GGA-PBEsol predicts that Zr on the Hf site (9-fold site) in Cu1 Ga3 Hf3 (C2/m) (1 in 18) has a density of states within about 0.4 eV of the Fermi level of 0.571 states/eV per atom.

DFT-LDA gives F1 Se1 Tl3 (P21/m) a calculated smallest direct gap of 0.922 eV.

optB88-vdW predicts that Al5 Ni4 Ru1 (P4/mmm) has a density of states within about 0.4 eV of the Fermi level of 0.439 states/eV per atom.

BEEF-vdW gives the P1 Pd1 Sr1(001) surface (P213) (12.7 Å film) a density of states within about 0.2 eV of the Fermi level of 0.415 states/eV per atom.

r2SCAN+D3(BJ) predicts that Sc6Zr3S2O (C2/m) has an energy of formation of -1.16 eV/atom.

PET-OMat-S (machine-learned potential) gives Ge1 Si1 Ti1 Zr1 (Pm) an energy of formation of -0.74 eV/atom.

HISS gives the Al3 As1 Ga1 P3(11-20) surface (P3m1) (5.8 Å film) an electron affinity of 4.27 eV.

r²SCAN gives Rh4 Ru1 (C2/m) a bulk modulus of 293 GPa.